indium lead telluride InPb₄Te₅ (space group I4/mmm), [100] axis strained by -3%, remaining dimensions unchanged; DFT-PBEsol (remark: doubtful: the k-mesh, or the interpolation on it, may be too coarse); density of states within about 0.2 eV of the Fermi level: 0.149 states/eV per atom
vanadium tin sulfide VSnS₄, 2D sheet; BLYP; density of states within about 0.2 eV of the Fermi level: 0.428 states/eV per atom; spin polarisation near the Fermi level: 68.31 %; largest spin moment on one atom: 0.721 μB